First-principles data

Q: What does r2SCAN+rVV10 give for the reaction W-O + H2S → W-SH + H-O of one molecule with one W-O bond in amorphous WO3 (at one 1.7 Å bond picked for a low product, with the attacked W bonded to 4 O, and the leaving O to 1 W, with the molecule beside it, before it reacts) (remark: a learned potential made the glass; other bonds change too; its cells are open ones, with large voids)?
A: The distance from the attacked W to the leaving O is 1.71 Å, the distance from the attacked W to the molecule's S is 2.66 Å, the distance from the molecule's S to the transferred H is 1.35 Å and the distance from the leaving O to the transferred H is 2.67 Å.